Computed values

Calculations on one impact of a neutral 50 eV Ar atom on surface obtained by adding 13.5 F atoms per nm² to pristine Si(100) with tilted dimers in p(2×2) order (incident at 30° from the normal, on a line that passes 1.53 Å from F 1.0 Å above the top and 1.74 Å from F 0.9 Å above the top, slab at 0 K, at the moment of the greatest force on the projectile) with PBEsol on r²SCAN geometries (remark: not checked against measurements; one trajectory, not a mean) yield a potential energy V (zero for the slab at rest with the projectile far away) of 17.17 eV.
Calculations on one impact of a neutral 35 eV Ar atom on rearranged form of amorphous Si3N4 with NH2 and NH (incident along the normal, aimed at a point 0.1 Å from the highest Si atom, on a line that passes 0.60 Å from H 0.7 Å above the top and 0.66 Å from N at the top, slab at 0 K, at the moment of the greatest force on the projectile) with r2SCAN meta-GGA (remark: not checked against measurements; one trajectory, not a mean; a learned potential made the glass) yield a potential energy V (zero for the slab at rest with the projectile far away) of 10.06 eV.